- K$_{2}$LiAlP$_{2}$ [Ibam]: r2SCAN meta-GGA lattice constant a 6.145 Å, lattice constant b 14.74 Å, lattice constant c 6.093 Å
- (110)-oriented PdAu$_{2}$Sn$_{4}$ surface [C2/m], 11.7 Å thick: BEEF-vdW density of states within about 0.2 eV of the Fermi level 0.427 states/eV per atom
- (010)-oriented Cd$_{3}$SSe$_{2}$ surface [Cc], 19.1 Å thick: HISS computed smallest direct gap 2.323 eV
- NiAs-type AlAs [P63/mmc], Ga substituting for Al, 1 in 24: r2SCAN meta-GGA lattice constant a 3.762 Å, lattice constant c 5.912 Å, mean distance from the doped site to its 6 nearest neighbours 2.654 Å, change in volume per atom 0.272 %
- (100)-oriented CsAgCl$_{2}$ surface [P4/nmm], 5.0 Å thick: DFT-LDA electron affinity 2.83 eV
- RbK3Cu2As2 [Pm], Zn substituting for Cu, 1 in 8: r2SCAN meta-GGA (remark: doubtful) substitution energy 0.48 eV
- rock salt scandium monosulphide, $\mathrm{Ba_{Sc}}$, 1/16 substitution: r2SCAN meta-GGA density of states within about 0.4 eV of the Fermi level 0.515 states/eV per atom
- rhombohedral perovskite lanthanum chromium oxide: DFT (PBEsol) largest spin moment on one atom 2.529 μB; vs expt.: LaCrO3 (orthorhombic perovskite, Pnma): ordered moment 2.5 μB (for Cr, neutron diffraction)
- ZnBi$_{2}$F$_{12}$, neutral $\mathrm{V_{F}}$ (site 3 of 6) in a sheet, cell size N$_{atoms}$ = 30: r2SCAN meta-GGA (remark: doubtful) electron affinity 8.26 eV
- Hg2Zn3Te5 [Cm]: HSE06 hybrid DFT computed widest gap near the Fermi level 1.123 eV, computed gap between filled and empty levels 1.123 eV
- (100)-oriented SrAg$_{2}$GeSi surface [I4mm], 4.4 Å thick: r2SCAN+rVV10 surface energy 1.15 J/m2
- (11$\bar{2}$0)-oriented TaVCrC$_{2}$ surface [R3m], 8.9 Å thick: WC (remark: doubtful: it includes the strain energy of another functional's geometry) surface energy 3.45 J/m2